DFT results

According to HSE06, N occupying the oxygen site in underdense a-InGaZnO<sub>4</sub> (ρ = 5.24 g cm⁻³) (O site, first coordination shell in the undefected structure: 2 Ga (1.81, 1.85 Å) + 1 Zn (2.01 Å)) (remark: a learned potential made the glass; not checked against measurements, and a related check on crystals missed; a single hole may be bound too weakly; one site in one model; may include the glass's own relaxation; includes a lasting rearrangement of the glass) has an effective electron–electron correlation energy U of 0.63 eV.
According to TASK, interstitial C near the interface of SiO2 on 4H-SiC(11-20) (0.9 Å into the amorphous SiO2 from interface 1, bonded to 1 C + 2 Si at charge +2, bonded to 1 C + 2 Si at charge -2) (remark: one site in one model; includes a wider rearrangement of the stack; the defect moves or rebonds away from this site; the same calculation in HSE06 missed its lab check) has an effective correlation energy U_eff at charge state 0 of 1.71 eV.